DFT results

compound & symmetry & system & functional & remark & result \\
\hline
Bi$_{2}$Se$_{2}$S & R3m, no. 160 & hole self-trapping & r2SCAN+rVV10 & no self-trapped carrier was found & polaron binding energy 0.00 eV \\
monoclinic Cu$_{2}$GeS$_{3}$ & Cc, no. 9 & native Ge interstitial, under the most favorable growth conditions for the defect & r2SCAN with HSE06 band edges & further charges may be stable & midgap formation energy 3.15 eV \\
Ca5TeSe4 & I4/m & (110) surface, ending in half a plane of CaTe over CaSe, from the bulk band edges & hybrid DFT (HSE06) & - & ionization potential (IP) 5.4 eV \\
Ba$_{2}$MnSbO$_{6}$ & I4/mmm, no. 139 & - & r2SCAN+U & - & heat of formation -2.5 eV atom⁻¹ \\
Cd2GeSiP4 & I-4 & Si vacancy & r2SCAN with HSE06 band edges & - & number of singly occupied orbitals in the +2 charge state 0.00; number of singly occupied orbitals in the +1 charge state 1; number of singly occupied orbitals in the 0 charge state 0.00; number of singly occupied orbitals in the -1 charge state 1; number of singly occupied orbitals in the -2 charge state 0.00; number of singly occupied orbitals in the -4 charge state 0.00 \\
CaIn$_{2}$S$_{4}$ & Cccm, no. 66 & Pm-for-Ca substitution & r2SCAN with HSE06 band edges & further charges may be stable & number of unpaired non-4f electrons (q = +1) 0.00; number of unpaired non-4f electrons (q = 0) 1 \\
RbPt2S3 & R-3m & S vacancy & DD-RSH-CAM & - & (-/2-) double acceptor level above the valence band 2.46 eV; (-/2-) double acceptor level below the conduction band 0.14 eV \\
La$_{2}$O$_{2}$(O$_{2}$) & C2/m, no. 12 & vacant O site, on the 4i (0.15, 0, 0.86) site & DD-RSH-CAM & - & (0/2-) transition level above the valence band 3.36 eV; (0/2-) transition level below the conduction band 3.31 eV \\
MgSn(BO3)2 & R-3 & (0001) surface, ending in half a plane of Mg over BO3, from the bulk band edges & hybrid DFT (HSE06) & - & E$_{vac}$ − E$_{CBM}$ 1.0 eV \\
Mo5B2P & I4/mcm & neutral Mo vacancy, site 4c at 0 0 0, Mo-rich & DFT (r2SCAN) & - & formation energy of the unrelaxed defect 1.46 eV; change in total magnetic moment 0.0 Bohr magnetons \\
monoclinic ZrO$_{2}$ & P2$_{1}$/c, no. 14 & C-for-O substitution & hybrid DFT (HSE06) & C_O(+6) may not be converged & metastable (6+/5+) transition level above the valence band 3.04 eV; metastable (6+/5+) transition level below the conduction band 2.17 eV \\
ordered In$_{0.5}$Al$_{0.5}$P & I-42d, no. 122 & vanadium-for-In substitution, under the most favorable growth conditions for the defect & r2SCAN with HSE06 band edges & - & midgap formation energy 1.48 eV \\
InP & - & diffusion of the Si$_{\mathrm{In}}$-Va$_{\mathrm{In}}$ complex, 2- charge state & RPA+ on HSE06's orbitals & this method missed its lab check & activation energy for 3D migration 2.98 eV \\
pseudowollastonite-type BaGeO$_{3}$ & - & native Ba interstitial, under the most favorable growth conditions for the defect & r2SCAN with HSE06 band edges & further charges may be stable & defect formation energy at the valence band maximum (q = +2) -4.97 eV \\
Mg$_{2}$Sn$_{2}$As$_{3}$P & C2, no. 5 & vacant As site, 2a site (0, 0.26, 0), most favorable growth conditions for the defect & r2SCAN+rVV10 with HSE06 band edges & - & midgap formation energy 1.93 eV \\
(130) Ca$_{3}$C$_{3}$Cl$_{2}$ surface & Cmcm, no. 63 & terminated by Cl over Ca & DFT (r2SCAN) & - & out-of-plane displacement of outer chlorine atoms (positive away from the slab centre) 0.27 Å \\